Computed values

Within harmonic transition-state theory on rev-vdW-DF2, Al(C₂H₅)₃* dissociation into Al(C₂H₅)₂* and C₂H₅* on the Al/Sc-terminated Al₃Sc(111) surface (remark: this method missed its lab check on barriers) is found to have a log10 kf(200 °C) in s⁻¹ of 10.1, a log10 kf(300 °C) in s⁻¹ of 10.4, a log10 kf(400 °C) in s⁻¹ of 10.7, a log10 kb (s⁻¹ per site, unit coverages) at 300 °C of 7.8 and a log10 γ at 300 °C, γ = reaction probability per gas-surface collision of 0.0.
Within harmonic transition-state theory on optB88-vdW//rev-vdW-DF2, the reaction CH3N(C)CH2CNCH* + O* → CH3N(C)CH2CNC* + OH* on Ni(111) (remark: the same calculation in rev-vdW-DF2 missed its lab check on barriers) is found to have a lg(kf/s⁻¹) at 200 °C, site-normalised, unit coverages of 0.6, a lg(kf/s⁻¹) at 300 °C, site-normalised, unit coverages of 2.8, a lg(kf/s⁻¹) at 400 °C, site-normalised, unit coverages of 4.4 and a log10 kb (s⁻¹ per site, unit coverages) at 300 °C of 2.8.
Within harmonic transition-state theory on RPBE//rev-vdW-DF2, the reaction TiCl4* + Al* → TiCl3* + AlCl* on Al-terminated γ-TiAl(110) (remark: the saddle is only one stage's, and another may be higher; DFT didn't follow the whole path) is found to have a lg(kf/s⁻¹) at 200 °C, site-normalised, unit coverages of 9.4, a lg(kf/s⁻¹) at 300 °C, site-normalised, unit coverages of 9.9 and a lg(kf/s⁻¹) at 400 °C, site-normalised, unit coverages of 10.3.
the surface step SiH₃OC(CH₃)(CHC(CH₃)(O))* → SiH₂OC(CH₃)(CHC(CH₃)(O))* + H* on the Ni/Si-terminated NiSi(111) surface was studied in harmonic transition-state theory on rev-vdW-DF2 (remark: this method missed its lab check on barriers; a lower, chelated state may have been missed; the barrier may be too low, as DFT didn't follow the whole path), where its log10 kf(200 °C) in s⁻¹ equals 11.3, its log10 kf(300 °C) in s⁻¹ equals 11.4 and its log10 kf(400 °C) in s⁻¹ equals 11.6.
H atom transfer from adsorbed Si₃H₈ to the Si-terminated NiSi₂(111) surface, leaving SiH₃SiH₂SiH₂* was studied in harmonic transition-state theory on rev-vdW-DF2 (remark: this method missed its lab check on barriers), where its log10 kf(200 °C) in s⁻¹ equals 4.8, its log10 kf(300 °C) in s⁻¹ equals 6.1, its log10 kf(400 °C) in s⁻¹ equals 7.0, its log10 kb (s⁻¹ per site, unit coverages) at 300 °C equals 0.5 and its log10 γ at 300 °C, γ = reaction probability per gas-surface collision equals -6.2.
acac_ad + H₂O_ad → Hacac_ad + OH_ad on the (111) surface of Ir (Hacac: acetylacetone (enol), acac: acetylacetonate) was studied in harmonic transition-state theory on optB88-vdW//rev-vdW-DF2 (remark: the same calculation in rev-vdW-DF2 missed its lab check on barriers), where its lg(kf/s⁻¹) at 200 °C, site-normalised, unit coverages equals 7.9, its lg(kf/s⁻¹) at 300 °C, site-normalised, unit coverages equals 8.6 and its lg(kf/s⁻¹) at 400 °C, site-normalised, unit coverages equals 9.1.
Within harmonic transition-state theory on r2SCAN+rVV10//rev-vdW-DF2, C–O bond scission in cyclo[CH(O)CHCHCHCH]* to give C5H5* and O* on Ru(101̄1) (remark: the same calculation in rev-vdW-DF2 missed its lab check on barriers) is found to have a log10 kf(200 °C) in s⁻¹ of 7.2, a log10 kf(300 °C) in s⁻¹ of 8.2, a log10 kf(400 °C) in s⁻¹ of 9.0 and a log10 kb (s⁻¹ per site, unit coverages) at 300 °C of -4.7.
CH₄* decomposition into CH₃* and H* on molybdenum (110) precovered with 5.3 CH₃ nm⁻² (slab cell with a surface area of 1.12 nm²) was studied in harmonic transition-state theory on optB88-vdW//rev-vdW-DF2 (remark: the same calculation in rev-vdW-DF2 missed its lab check on clean surfaces' barriers; the barrier may be too high, as the path starts above the reactants' lowest state), where its log10 kf(200 °C) in s⁻¹ equals 0.8, its log10 kf(300 °C) in s⁻¹ equals 2.4, its log10 kf(400 °C) in s⁻¹ equals 3.6, its log10 kb (s⁻¹ per site, unit coverages) at 300 °C equals 4.9 and its log10 of the reactive sticking probability at 300 °C, assuming no blocking by the layer equals -8.7.
Within harmonic transition-state theory on optB88-vdW//rev-vdW-DF2, NH decomposition (NH* → H* + N*) over Rh(111) already covered by 7.9 NH per nm² (slab cell with a surface area of 1.01 nm²) (remark: the same calculation in rev-vdW-DF2 missed its lab check on clean surfaces' barriers; the layer rearranges into a higher form than its reference, and a lower one may exist) is found to have a log10 kf(200 °C) in s⁻¹ of 2.1, a log10 kf(300 °C) in s⁻¹ of 4.1, a log10 kf(400 °C) in s⁻¹ of 5.5 and a log10 kb (s⁻¹ per site, unit coverages) at 300 °C of 6.0.
Within harmonic transition-state theory on RPBE//rev-vdW-DF2, the reaction Ti(N(CH3)2)2Cp(NH)* → Ti(N(CH3)2)Cp(NH)* + N(CH3)2* on N/Ti-terminated TiN(100) is found to have a log10 kf(200 °C) in s⁻¹ of 10.3, a log10 kf(300 °C) in s⁻¹ of 10.8, a log10 kf(400 °C) in s⁻¹ of 11.1 and a log10 kb (s⁻¹ per site, unit coverages) at 300 °C of -0.4.
the reaction chain-C6* → CCCC* + C2* on Co/Si-terminated CoSi(100) (chain-C6: a chain of bare carbon atoms) was studied in harmonic transition-state theory on RPBE//rev-vdW-DF2 (remark: the barrier may be far too high, as the path may not begin at the reactant's lowest pose), where its log10 kf(200 °C) in s⁻¹ equals -2.9, its log10 kf(300 °C) in s⁻¹ equals -0.3, its log10 kf(400 °C) in s⁻¹ equals 1.6 and its log10 kb (s⁻¹ per site, unit coverages) at 300 °C equals 6.4.
Br atom transfer from adsorbed SiH₂Br to the Si-terminated TaSi₂(101̄2) surface, leaving SiH₂* was studied in harmonic transition-state theory on rev-vdW-DF2 (remark: this method missed its lab check on barriers), where its log10 kf(200 °C) in s⁻¹ equals 10.7, its log10 kf(300 °C) in s⁻¹ equals 11.1, its log10 kf(400 °C) in s⁻¹ equals 11.3 and its log10 kb (s⁻¹ per site, unit coverages) at 300 °C equals 6.6.
Within harmonic transition-state theory on rev-vdW-DF2, the splitting of adsorbed HCHO into adsorbed HCO and one hydrogen adatom on the silicon-terminated (101̄1) plane of hexagonal MoSi₂ (remark: this method missed its lab check on barriers) is found to have a log10 kf(200 °C) in s⁻¹ of 3.9, a log10 kf(300 °C) in s⁻¹ of 5.4, a log10 kf(400 °C) in s⁻¹ of 6.5, a log10 kb (s⁻¹ per site, unit coverages) at 300 °C of 5.6 and a log10 γ at 300 °C, γ = reaction probability per gas-surface collision of 0.0.
the elementary step MoF₆(ads) + H(ads) → MoF₅(ads) + HF(ads) on the Si-terminated (110) surface of Mo₅Si₃ was studied in harmonic transition-state theory on optB88-vdW//rev-vdW-DF2 (remark: the same calculation in rev-vdW-DF2 missed its lab check on barriers; a much lower path may exist; DFT didn't follow the whole path), where its lg(kf/s⁻¹) at 200 °C, site-normalised, unit coverages equals -5.4, its lg(kf/s⁻¹) at 300 °C, site-normalised, unit coverages equals -2.3, its lg(kf/s⁻¹) at 400 °C, site-normalised, unit coverages equals -0.1 and its log10 kb (s⁻¹ per site, unit coverages) at 300 °C equals -0.6.
Within harmonic transition-state theory on RPBE//rev-vdW-DF2, the reaction TaCp(CO)2* → TaCp(CO)* + CO* on Al-terminated Al3Ta(110) is found to have a log10 kf(200 °C) in s⁻¹ of 5.3, a log10 kf(300 °C) in s⁻¹ of 6.6, a log10 kf(400 °C) in s⁻¹ of 7.6 and a log10 kb (s⁻¹ per site, unit coverages) at 300 °C of 8.7.
*CCHCHCHCC → *CCCHCHCC + *H on the Al/Ni-terminated NiAl(110) facet was studied in harmonic transition-state theory on r2SCAN+rVV10//rev-vdW-DF2 (remark: the same calculation in rev-vdW-DF2 missed its lab check on barriers), where its log10 kf(200 °C) in s⁻¹ equals 4.5, its log10 kf(300 °C) in s⁻¹ equals 6.0, its log10 kf(400 °C) in s⁻¹ equals 7.1 and its log10 kb (s⁻¹ per site, unit coverages) at 300 °C equals 4.6.